Task: estimate the ωB97M-V//ωB97X-D3(BJ) result for the gas-phase dissociation acac⁻ → CH3C(O)CHCO⁻ + CH3 (parent molecule: the neutral radical of the acetylacetonato ligand) (remark: not checked against measurements).
Answer: energy change on dissociation at 0 K 3.25 eV

Task: estimate the ωB97M-V//ωB97X-D3(BJ) result for the gas-phase dissociation Ru(allyl)I(CO)2⁻ → Ru(allyl)(CO)2⁻ + I (remark: not checked against measurements).
Answer: energy change on dissociation at 0 K 2.58 eV

Q: What does ωB97M-V//ωB97X-D3(BJ) give for the CHClCCl⁺ + Cl dissociation pathway of isolated C2HCl3⁺ (parent molecule: trichloroethylene) (remark: not checked against measurements)?
A: The energy change on dissociation at 0 K is 3.19 eV.

Q: What does ωB97M-V//ωB97X-D3(BJ) give for the splitting of the free LiBr⁺ molecular ion into a singly charged lithium cation and a neutral bromine atom (remark: not checked against measurements)?
A: The energy change on dissociation at 0 K is 0.59 eV.

Q: What does ωB97M-V//ωB97X-D3(BJ) give for anion dissociation (InH3⁻ → InH2 + H⁻, gas phase) (remark: not checked against measurements)?
A: The energy change on dissociation at 0 K is 2.81 eV.

Task: estimate the ωB97M-V//ωB97X-D3(BJ) result for the gas-phase dissociation B(OiPr)3⁺ (rearranged) → B(OiPr)2⁺ + OiPr (remark: not checked against measurements).
Answer: energy change on dissociation at 0 K 2.47 eV

Q: What does ωB97M-V//ωB97X-D3(BJ) give for the gas-phase dissociation ZnMe(SiMe3)⁻ → ZnMe + SiMe3⁻ (remark: not checked against measurements; the ion is at best metastable)?
A: The energy change on dissociation at 0 K is 1.74 eV.

Q: What does ωB97M-V//ωB97X-D3(BJ) give for the gas-phase dissociation TiCl3(NHMe)⁺ → TiCl3⁺ + NHMe (remark: not checked against measurements; the ion is at best metastable)?
A: The energy change on dissociation at 0 K is 3.05 eV.

Task: estimate the ωB97M-V//ωB97X-D3(BJ) result for the gas-phase dissociation Ta(NtBu)Br3⁻ → Ta(NtBu)Br2⁻ + Br (remark: not checked against measurements; a ground state's spin is unsure; spin-contaminated).
Answer: energy change on dissociation at 0 K 4.06 eV

Task: estimate the ωB97M-V//ωB97X-D3(BJ) result for bond cleavage in gaseous SnHCl⁻ yielding SnCl⁻ and a neutral H atom (remark: not checked against measurements).
Answer: energy change on dissociation at 0 K 2.61 eV

Task: estimate the ωB97M-V//ωB97X-D3(BJ) result for the gas-phase dissociation SiI(OMe)2⁻ → SiI(OMe)⁻ + OCH3 (remark: not checked against measurements).
Answer: energy change on dissociation at 0 K 4.52 eV

Q: What does ωB97M-V//ωB97X-D3(BJ) give for the gas-phase dissociation GeCl3I⁺ → GeCl2I⁺ + Cl (remark: not checked against measurements)?
A: The energy change on dissociation at 0 K is 1.99 eV.

Q: What does ωB97M-V//ωB97X-D3(BJ) give for BH2(NCO)⁺ → NCO⁺ + BH2 (gas phase) (remark: not checked against measurements)?
A: The energy change on dissociation at 0 K is 7.03 eV.

Q: What does ωB97M-V//ωB97X-D3(BJ) give for the gas-phase dissociation Co(CO)(NO)(SMe2)⁻ → Co(CO)(NO)⁻ + Me2S (remark: not checked against measurements; spin-contaminated)?
A: The energy change on dissociation at 0 K is 0.20 eV.

Q: What does ωB97M-V//ωB97X-D3(BJ) give for the gas-phase dissociation SiCl3(NMe2)⁺ → SiCl3⁺ + NMe2 (remark: not checked against measurements)?
A: The energy change on dissociation at 0 K is 3.41 eV.

Q: What does ωB97M-V//ωB97X-D3(BJ) give for the gas-phase dissociation Mo(NtBu)H2⁻ → MoH2 + NtBu⁻ (remark: not checked against measurements)?
A: The energy change on dissociation at 0 K is 5.19 eV.

Q: What does ωB97M-V//ωB97X-D3(BJ) give for cleavage of free SiF3O⁺ into SiF3 and O with the charge retained on the O fragment (remark: not checked against measurements; unsure, as CCSD(T) disagrees)?
A: The energy change on dissociation at 0 K is 6.17 eV.

Q: What does ωB97M-V//ωB97X-D3(BJ) give for the gas-phase dissociation Ga(vinyl)⁻ → Ga⁻ + C2H3 (remark: not checked against measurements; an atom's spin-orbit lowering may be too small; more diffuse functions might bind the anion more; the ion is at best metastable)?
A: The energy change on dissociation at 0 K is 2.85 eV.

Task: estimate the ωB97M-V//ωB97X-D3(BJ) result for the gas-phase dissociation CHFBrI⁺ (rearranged) → CFBrI⁺ + H (remark: not checked against measurements).
Answer: energy change on dissociation at 0 K 2.16 eV

Q: What does ωB97M-V//ωB97X-D3(BJ) give for bond cleavage in gaseous ZrCl2(NH2)2⁻ yielding ZrCl(NH2)2⁻ and a neutral Cl atom (remark: not checked against measurements)?
A: The energy change on dissociation at 0 K is 5.15 eV.

Task: estimate the ωB97M-V//ωB97X-D3(BJ) result for anion dissociation (PtBr(CO)2⁻ → Pt(CO)2 + Br⁻, gas phase) (remark: not checked against measurements).
Answer: energy change on dissociation at 0 K 1.45 eV

Q: What does ωB97M-V//ωB97X-D3(BJ) give for the gas-phase dissociation AlMe3(NMe3)⁺ → AlMe3⁺ + NMe3 (remark: not checked against measurements)?
A: The energy change on dissociation at 0 K is 2.24 eV.

Task: estimate the ωB97M-V//ωB97X-D3(BJ) result for the gas-phase dissociation HfMe(OMe)⁻ → Hf(OMe) + CH3⁻ (remark: not checked against measurements).
Answer: energy change on dissociation at 0 K 3.11 eV

Task: estimate the ωB97M-V//ωB97X-D3(BJ) result for the gas-phase dissociation AlH2(NMe3)⁺ → AlH2 + NMe3⁺ (remark: not checked against measurements).
Answer: energy change on dissociation at 0 K 3.79 eV

Q: What does ωB97M-V//ωB97X-D3(BJ) give for the Si(OH)2⁺ + Cl dissociation pathway of isolated SiCl(OH)2⁺ (remark: not checked against measurements)?
A: The energy change on dissociation at 0 K is 4.68 eV.

Task: estimate the ωB97M-V//ωB97X-D3(BJ) result for the gas-phase dissociation Nb(NtBu)F⁺ → Nb(NtBu) + F⁺ (remark: not checked against measurements).
Answer: energy change on dissociation at 0 K 16.66 eV

Q: What does ωB97M-V//ωB97X-D3(BJ) give for the gas-phase dissociation Ir(EtCp)(cod)⁺ → Ir(EtCp)⁺ + cod (cod: 1,5-cyclooctadiene) (remark: not checked against measurements)?
A: The energy change on dissociation at 0 K is 4.83 eV.

Q: What does ωB97M-V//ωB97X-D3(BJ) give for the gas-phase dissociation SiHMeCl2⁻ → SiHMeCl⁻ + Cl (remark: not checked against measurements; the ion is at best metastable)?
A: The energy change on dissociation at 0 K is 3.20 eV.

Q: What does ωB97M-V//ωB97X-D3(BJ) give for the gas-phase dissociation HfCpCl2⁻ → HfCpCl + Cl⁻ (remark: not checked against measurements; a ground state's spin is unsure; spin-contaminated)?
A: The energy change on dissociation at 0 K is 2.31 eV.

Task: estimate the ωB97M-V//ωB97X-D3(BJ) result for the gas-phase dissociation AlBr3(SMe2)⁺ → AlBr2(SMe2) + Br⁺ (remark: not checked against measurements).
Answer: energy change on dissociation at 0 K 6.82 eV

Q: What does ωB97M-V//ωB97X-D3(BJ) give for the gas-phase dissociation V(O)Me2⁻ → VMe2 + O⁻ (remark: not checked against measurements; unsure, as CCSD(T) disagrees)?
A: The energy change on dissociation at 0 K is 6.42 eV.

Task: estimate the ωB97M-V//ωB97X-D3(BJ) result for the gas-phase dissociation ZrF2Cl⁻ → ZrFCl⁻ + F (remark: not checked against measurements; a ground state's spin is unsure).
Answer: energy change on dissociation at 0 K 6.71 eV